First-principles data

## carborundum (space group P3m1), substitutional N impurity at the C site (site 3 of 5), 1 in 20
GGA-PBE results
remark: doubtful
total magnetization of the cell: 0.125 Bohr magnetons
largest atomic spin magnetic moment: 0.005 Bohr magnetons

## aluminium orthovanadate (space group I-4m2)
HSE results
theoretical smallest direct gap: 1.741 eV

## Te (space group Cmmm), (100) surface, 9.0 Å film
r²SCAN results
remark: doubtful
E_vac − EF: 4.80 eV
measured: Te (hexagonal, P3121): work function 4.95 eV

## ScGaIn2O6 (space group R3)
MACE-MPA-0 (machine-learned potential) results
average volume per atom: 12.0 Å^3/atom

## TaV2W3(010) surface (space group Cmmm), 8.9 Å film
LDA results
γ_surf: 3.13 J/m^2

## SiGeO4(110) surface (space group I41md), 8.6 Å film
r²SCAN results
CBM depth below vacuum: 5.13 eV

## NaLiTa2O6 (space group R3)
revPBE results
remark: doubtful
harmonic average of the effective mass of holes over crystal directions: 2.224 mₑ

## nickel (space group Fm-3m)
r²SCAN results
net spin moment: 0.75 μB/atom
measured: saturation moment per atom 0.61 μB (fcc)

## pyrite-type platinum diarsenide, substitutional S impurity at the As site, 6.25% S
LDA results
theoretical energy of the lowest unoccupied state relative to the highest occupied state: 0.000 eV

## BiSbSeTe2 (space group Cm)
WC results
me*: 0.11 mₑ

## SbAsTa2O8 (space group Pnn2)
MACE-MPA-0 (machine-learned potential) results
average volume per atom: 14.1 Å^3/atom

## Hf2IrPtSi2 (space group Pmc21), substitutional Ag impurity at the Pt site, 1 in 4
GGA-PBEsol results
lattice parameter a: 3.867 angstrom
b-axis lattice constant: 7.476 angstrom
c lattice constant: 6.510 angstrom
⟨dNN⟩ (dopant site, 4-fold coordination): 2.528 angstrom
relative variation of the volume per atom: 0.575 %